Calculated properties

Within DFT-PBEsol, AlBP<sub>2</sub> (space group R3m, rhombohedral) (remark: without LO-TO splitting) is found to have a top zone-centre optical mode of 706 cm-1. Within PBE+D3(BJ), NbMo<sub>3</sub>S<sub>4</sub>Se<sub>4</sub> (space group P3m1, trigonal) (biaxially strained by +4.5% in the (0001) plane) is found to have a cell volume per atom of 20.1 Å³/atom. MnFeW2O8 (space group C2/m) was studied in PBE+U, where its cell volume per atom equals 15.0 Å³/atom. Within DFT-r2SCAN, KLiSnN₂ (space group P4̄m2) (under biaxial strain of +1% in the (100) plane) is found to have a hole effective mass m<sub>h</sub>* harmonically averaged over directions of 1.772 m_e, an elastic strain energy of 1.034 meV atom⁻¹ and a mean in-plane stress (negative in compression) of 1.242 GPa. Within EAM (force field), A15 Zr<sub>3</sub>Au (space group Pm-3n, cubic) (biaxially strained by +2% in the (110) plane) is found to have an elastic strain energy of 4.076 meV atom⁻¹ and a mean in-plane stress (negative in compression) of 1.413 GPa. Within DFT-PBE, GaAlAsSb (space group Pmm2, orthorhombic) (biaxially strained by -3% in the (001) plane) is found to have a cell volume per atom of 25.9 Å³/atom. Mo4Se7Te (space group Cm) was studied in rev-vdW-DF2, where its cell volume per atom equals 21.1 Å³/atom. magnesium (space group Fm-3m, cubic) was studied in RPBE, where its DOS within ~0.2 eV of E<sub>F</sub> equals 0.473 states/eV per atom, its mean Fermi speed equals 11.45 10⁵ m/s, its Voigt–Reuss–Hill shear modulus equals 14.94 GPa, its modulus of elasticity (Hill average) equals 38.54 GPa, its elastic stiffness coefficient c<sub>11</sub> equals 42.52 GPa and its elastic stiffness coefficient c<sub>12</sub> equals 24.49 GPa. Measurements on Mg (P63/mmc) find a shear modulus of 17 GPa (298 K, annealed) and a Young's modulus of 44.7 GPa (isotropic). Within DFT (LDA), cubic perovskite strontium titanate (biaxially strained by +1.6% in the (001) plane) is found to have a lowest zone-centre optic mode frequency (negative when imaginary) of -142.2 cm-1 and a direction-averaged optical dielectric constant of 6.427. Measurements on unstrained SrTiO3 (perovskite, Pm-3m) find an electronic permittivity of 5.2. Within DFT-PBE, La<sub>2</sub>Co<sub>12</sub>As<sub>7</sub> (space group P-6, hexagonal) is found to have a cell volume per atom of 14.0 Å³/atom. Within DFT-PBEsol, Ruddlesden-Popper Sr3Mo2O7 (space group I4/mmm) is found to have a cell volume per atom of 13.2 Å³/atom. Within DFT-PBE, ScGaAl2O6 (space group R3) (+4.5% biaxial strain in the (0001) plane) is found to have an out-of-plane strain ε<sub>⊥</sub> for the (0001) orientation of -2.769 %. Ag2MnSi (space group Fm-3m) was studied in PET-OMat-S (machine-learned potential), where its cell volume per atom equals 16.3 Å³/atom. A sheet of TiPt<sub>2</sub>S<sub>2</sub>Se<sub>4</sub> (uniaxially strained by +2% along a shortest lattice vector, transverse dimensions unchanged) was studied in SevenNet-0+D3(BJ) (machine-learned potential), where its elastic strain energy equals 1.677 meV atom⁻¹ and its uniaxial stress as force per unit width (positive for tension) equals 0.791 N/m. antifluorite Mg2Sn (space group Fm-3m) was studied in optB86b-vdW, where its DOS within ~0.2 eV of E<sub>F</sub> equals 0.081 states/eV per atom. beta-quartz silica (+1.6% biaxial strain parallel to (0001), zero out-of-plane strain) was studied in DFT-PBEsol, where its average nearest-neighbor distance equals 1.629 Å, its d<sub>min</sub>(Si–first shell) equals 1.629 Å and its maximum distance from Si to its first-shell neighbors equals 1.629 Å. Ni (space group Fm-3m) was studied in DFT-PBE, where its Debye temperature Θ<sub>D</sub> from the average sound velocity equals 483.8 K. In experiments on it, the Debye temperature is 390 K (fcc). Within DFT-r2SCAN, K<sub>2</sub>ClBr (space group P-1, triclinic) is found to have a cell volume per atom of 33.5 Å³/atom. YHf<sub>2</sub>Ta (space group Pmm2, orthorhombic) (-2.4% biaxial strain parallel to (001), zero out-of-plane strain) was studied in DFT-PBE, where its average nearest-neighbor distance equals 3.014 Å, its d<sub>min</sub>(Y–first shell) equals 3.090 Å and its maximum distance from Y to its first-shell neighbors equals 3.283 Å. antiperovskite La<sub>3</sub>InN (space group Pm-3m, cubic) (+2.4% biaxial strain parallel to (001), zero out-of-plane strain) was studied in DFT-PBEsol, where its DOS within ~0.2 eV of E<sub>F</sub> equals 0.525 states/eV per atom, its elastic strain energy equals 15.24 meV atom⁻¹ and its mean in-plane stress (negative in compression) equals 3.764 GPa. Ta<sub>3</sub>CN<sub>2</sub> (space group Amm2, orthorhombic) (biaxially strained by +1.5% in the (010) plane) was studied in MS2 (remark: doubtful: the average over energy may be far from the value at the Fermi level itself, and can even change the other way), where its DOS within ~0.2 eV of E<sub>F</sub> equals 0.217 states/eV per atom. SiSn (space group P63mc) was studied in GFN1-xTB (tight binding), where its cell volume per atom equals 27.5 Å³/atom. MoSi (space group Cmmm, orthorhombic) was studied in MACE-MPA-0 (machine-learned potential), where its cell volume per atom equals 14.2 Å³/atom. In<sub>2</sub>Ga<sub>2</sub>P<sub>3</sub>Sb (space group P3m1, trigonal) was studied in GFN1-xTB (tight binding), where its cell volume per atom equals 25.5 Å³/atom. Within DFT-r2SCAN, a two-dimensional structure of Pd₂TeSeS₂ (under an in-plane biaxial strain of +2%) is found to have a computed bandgap of 1.08 eV. ScInGa<sub>2</sub>O<sub>6</sub> (space group R3, rhombohedral) was studied in DFT-PBEsol, where its cell volume per atom equals 10.9 Å³/atom. Within DFT-HSE06, SiGeO4 (space group P21) (-3% biaxial strain in the (001) plane) is found to have a computed bandgap of 6.24 eV. rocksalt cadmium telluride (space group Fm-3m, cubic) was studied in PBE+SOC, where its DOS within ~0.2 eV of E<sub>F</sub> equals 0.440 states/eV per atom and its mean Fermi speed equals 4.722 10⁵ m/s. Within PET-MAD-S 1.6 (machine-learned potential), Na<sub>4</sub>LiF<sub>5</sub> (space group I4/mmm, tetragonal) is found to have an elastic stiffness coefficient c<sub>44</sub> of 29.87 GPa. ScGe2SbSe5 (space group P3m1) was studied in PET-OMat-S (machine-learned potential) (remark: doubtful: it includes the strain energy of another functional's geometry), where its E<sub>form</sub> equals -0.62 eV atom⁻¹. Fe<sub>2</sub>VAs<sub>3</sub> (space group Pm, monoclinic) was studied in DFT-PBE, where its unit-cell parameter a equals 5.589 Å, its cell parameter along the b axis equals 3.335 Å, its unit-cell parameter c equals 18.39 Å and its β (conventional cell) equals 90.10 deg. Within DFT (LDA), Mn<sub>2</sub>SSe (space group P-6m2, hexagonal) is found to have a net magnetic moment μ of 0.00 μB/atom.